Computed values

Calculations on the cleavage of the Si–O bond by H₃PO₄ in water for the SiF₃-OSi(OH)F₂ cluster model of SiO₂ (3 additional explicit water molecules, 1 M etchant, associative mechanism) with ωB97M-V/SMD//B3LYP-D4 (remark: this method missed its lab check) yield an electronic energy of the reactant complex relative to the isolated reactants of -57.7 kJ/mol, a relative electronic energy of the first intermediate (adduct, separated reactants = 0) of -80.3 kJ/mol, an electronic energy of the second transition state (formation of the Si–O bond) with respect to the isolated reactants of -60.8 kJ/mol, an electronic energy change on forming the second intermediate (an adduct) from the isolated reactants of -74.5 kJ/mol, an electronic energy of transition state 3, where the silicon–oxygen bond breaks and hydrogen is transferred, relative to infinitely separated reactants of -41.2 kJ/mol and a product complex (PC) electronic energy relative to infinitely separated reactants of -55.5 kJ/mol.
With ωB97M-V/SMD//B3LYP-D4, we obtain for the aqueous oxidation of the Si-Sb bond of SiH2(OH)-SbH2 (a cluster model of antimony-doped silicon) by HO2⁻ (3 further explicit waters, etchant at 1 mol/L, multistep oxidation) (remark: this method missed its lab check) an electronic energy of the reactant complex relative to the isolated reactants of -65.6 kJ/mol, a ΔE_elec of TS1 (Si-O formation) vs. separated reactants of -38.7 kJ/mol, a ΔE_elec of the intermediate (adduct) vs. separated reactants of -73.9 kJ/mol, an electronic energy of the second transition state relative to the separated reactants (Sb-O forms, Si-Sb breaks and O-O breaks) of -45.3 kJ/mol and a product complex (PC) electronic energy relative to infinitely separated reactants of -485.2 kJ/mol.
With ωB97M-V/SMD//B3LYP-D4, we obtain for the wet-etch step in which HF and H₃O⁺ in water jointly break the Ti-O bond of the TiO₂ cluster model Ti(OH)₂F-OTi(OH)₃ (microsolvated by 3 additional H2O, c(preassociated etchant) = 1 mol/L, entering ligand first adds to the metal center) (remark: this method missed its lab check; includes the metal's uptake of water; the metal may hold too few waters; forms with a further bridge, which can be much lower, were left out) an electronic energy of the reactant complex relative to the isolated reactants of -90.6 kJ/mol, an electronic energy of intermediate I1 (bond retained, non-aqua ligand newly attached to the metal) measured from the separated-reactant limit of -157.5 kJ/mol, a relative electronic energy of TS2 (H transfer, separated reactants as zero) of -112.2 kJ/mol, a relative electronic energy of intermediate 2 with the bond uncleaved and a new ligand other than water at the metal center (separated reactants = 0) of -127.2 kJ/mol, a relative electronic energy of TS3 (Ti-O scission, separated reactants set to zero) of -91.3 kJ/mol and a product complex (PC) electronic energy relative to infinitely separated reactants of -118.9 kJ/mol.
With ωB97M-V/SMD//B3LYP-D4, we obtain for Ta-N scission by H₃PO₄ at an oxidized Ta nitride surface (aqueous, cluster model TaO(OH)₂-NHTaO(OH)₂) (1 M etchant, 3 more waters treated explicitly, bond from the metal to the incoming group forms first) (remark: this method missed its lab check; includes the metal's uptake of water; the metal may hold too few waters; forms with a further bridge, which can be much lower, were left out) an electronic energy of the reactant complex relative to the isolated reactants of -191.9 kJ/mol, a ΔE_elec of TS1 (Ta-O formation) vs. separated reactants of -170.2 kJ/mol, an Eel(intermediate) − Eel(separated reactants) with the bond intact and a new non-H2O ligand on the metal of -211.6 kJ/mol, an electronic energy of TS2 (Ta-N bond cleavage) relative to the separated reactants of -166.2 kJ/mol and a product complex (PC) electronic energy relative to infinitely separated reactants of -246.2 kJ/mol.
With ωB97M-V/SMD//B3LYP-D4, we obtain for the wet-etch step in which aqueous OH⁻ cleaves the SiC or SiCO model cluster Si(OH)₃-CH₂SiH₃ at the Si-C bond (2 additional explicit water molecules, 1 M etchant, associative mechanism) (remark: this method missed its lab check) an electronic energy of the reactant complex relative to the isolated reactants of -81.7 kJ/mol, a ΔE_elec of TS1 (Si-O formation) vs. separated reactants of -29.6 kJ/mol, a ΔE_elec of the intermediate (adduct) vs. separated reactants of -57.0 kJ/mol, an electronic energy of the second transition state (Si–C bond breaking with hydrogen transfer) with respect to the isolated reactants of 17.1 kJ/mol and a product complex (PC) electronic energy relative to infinitely separated reactants of -153.9 kJ/mol.
With ωB97M-V/SMD//B3LYP-D4, we obtain for the aqueous cleavage of the In-N bond of [In(OH)3-NH2]⁻ (a cluster model of InN in an alkali) by F⁻ (1 M etchant, 3 more waters treated explicitly, bond from the metal to the incoming group forms first) (remark: this method missed its lab check; continuum solvation is poor at so high a charge; includes the metal's uptake of water; the metal may hold too few waters) an electronic energy of the reactant complex relative to the isolated reactants of -101.2 kJ/mol, a ΔE_elec of TS1 (In-F formation) vs. separated reactants of -89.1 kJ/mol, an Eel(intermediate) − Eel(separated reactants) with the bond intact and a new non-H2O ligand on the metal of -105.3 kJ/mol, an electronic energy of TS2 (In-N bond cleavage) relative to the separated reactants of -77.7 kJ/mol and a product complex (PC) electronic energy relative to infinitely separated reactants of -90.1 kJ/mol.
With ωB97M-V/SMD//B3LYP-D4, we obtain for the aqueous cleavage of the Si-H bond of Si(GeH3)3-H (a cluster model of SiGe) by HF2⁻ (3 further explicit waters, etchant at 1 mol/L, associative path) (remark: this method missed its lab check) an electronic energy of the reactant complex relative to the isolated reactants of -24.7 kJ/mol, an electronic energy ΔE of transition state 1 (2 hydrogen transfers and Si–F bond formation) referenced to the free reactants of 12.9 kJ/mol, a ΔE_elec of the intermediate (adduct) vs. separated reactants of 0.4 kJ/mol, an electronic energy change from the separated reactants to the second transition state, in which the Si–H bond is cleaved and H is transferred of 35.2 kJ/mol and a product complex (PC) electronic energy relative to infinitely separated reactants of -73.7 kJ/mol.
Calculations on the cleavage of the Ga–Sb bond by HF in water for the Ga(OH)₂(H₂O)-SbH₂ cluster model of GaSb (1 M etchant, 3 more waters treated explicitly, bond from the metal to the incoming group forms first) with ωB97M-V/SMD//B3LYP-D4 (remark: this method missed its lab check; includes the metal's uptake of water; the metal may hold too few waters) yield an electronic energy of the reactant complex relative to the isolated reactants of -72.8 kJ/mol, an electronic energy of the first transition state relative to the separated reactants (Ga-F forms, Ga-O breaks and 3 H transfers) of -26.9 kJ/mol, an electronic energy of intermediate I1 (bond retained, non-aqua ligand newly attached to the metal) measured from the separated-reactant limit of -92.2 kJ/mol, an electronic energy of TS2 (Ga-Sb bond cleavage) relative to the separated reactants of 9.7 kJ/mol, an electronic energy of the second intermediate relative to the separated reactants (with the bond broken and a new group other than water on the metal) of 10.1 kJ/mol and an E_elec(TS3, H transfer) − ΣE_elec(isolated reactants) of 26.8 kJ/mol.
Calculations on the aqueous oxidation of the Si-Si bond of SiHF-Si on an edge of a ten-atom cage cut from silicon and capped with H, as on a (100) face (a cluster model of silicon) by peracetic acid (explicit solvation by 3 extra waters, 1 molar etchant, oxidation in more than one elementary step) with ωB97M-V/SMD//B3LYP-D4 (remark: this method missed its lab check) yield an electronic energy of the reactant complex relative to the isolated reactants of -39.2 kJ/mol, an E_elec rel. to isolated reactants (TS1, Si-O formation/H transfer) of -22.3 kJ/mol, a ΔE_elec of the intermediate (adduct) vs. separated reactants of -27.1 kJ/mol and a product complex (PC) electronic energy relative to infinitely separated reactants of -543.8 kJ/mol.
Calculations on the aqueous cleavage of the Si-Si bond of SiH(OH)-SiH2 in the ring SiH(OH)(SiH2)3 (a cluster model of amorphous silicon) by OH⁻ (3 additional explicit water molecules, 1 M etchant, associative mechanism) with ωB97M-V/SMD//B3LYP-D4 (remark: this method missed its lab check) yield an electronic energy of the reactant complex relative to the isolated reactants of -77.6 kJ/mol, a ΔE_elec of TS1 (Si-O formation) vs. separated reactants of -41.9 kJ/mol, a relative electronic energy of the first intermediate (adduct, separated reactants = 0) of -86.2 kJ/mol, an E_elec of the Si–Si cleavage transition state TS2 relative to the sum of the isolated reactant energies of -78.3 kJ/mol, a ΔEel(separated reactants → IM2, bond broken and new group on the central atom) of -136.0 kJ/mol and an electronic energy of TS3 (2 H transfers) relative to the separated reactants of -98.5 kJ/mol.
Calculations on the aqueous cleavage of the Si-O bond of Si(C2H5)(OH)2-OSiH3 (a cluster model of a low-k film or a silane's monolayer) by HF with H3O⁺ (associative route in 1 M pre-associated etchant with 3 extra explicit solvent waters) with ωB97M-V/SMD//B3LYP-D4 (remark: this method missed its lab check) yield an electronic energy of the reactant complex relative to the isolated reactants of -46.6 kJ/mol, an electronic energy ΔE of transition state 1 (3 hydrogen transfers and Si–F bond formation) referenced to the free reactants of -2.0 kJ/mol, a relative electronic energy of the first intermediate (adduct, separated reactants = 0) of -53.1 kJ/mol, a relative electronic energy of TS2 (H transfer, separated reactants as zero) of -12.7 kJ/mol, an electronic energy change on forming the second intermediate (an adduct) from the isolated reactants of -25.0 kJ/mol and an electronic energy of transition state 3, where the silicon–oxygen bond breaks and hydrogen is transferred, relative to infinitely separated reactants of -18.9 kJ/mol.
Calculations on the aqueous cleavage of the B-N bond of B(NH2)(OH)-NHB(NH2)2 (a cluster model of boron nitride) by acid hydrolysis with H3O⁺ (3 additional explicit water molecules, 1 M etchant, associative mechanism) with ωB97M-V/SMD//B3LYP-D4 (remark: this method missed its lab check) yield an electronic energy of the reactant complex relative to the isolated reactants of -83.8 kJ/mol, a ΔE_elec of TS1 (B-O formation) vs. separated reactants of -61.9 kJ/mol, a relative electronic energy of the first intermediate (adduct, separated reactants = 0) of -85.2 kJ/mol, an electronic energy of the transition state involving 2 hydrogen transfers (TS2) referenced to the infinitely separated reactants of -64.7 kJ/mol, an electronic energy change on forming the second intermediate (an adduct) from the isolated reactants of -116.8 kJ/mol and an electronic energy of TS3 (3 H transfers) relative to the separated reactants of -63.2 kJ/mol.